We ran r²SCAN+rVV10 on CsNaTa26Bi4 (P4mm) and found that its magnetic moment is 0.00 Bohr magnetons per atom.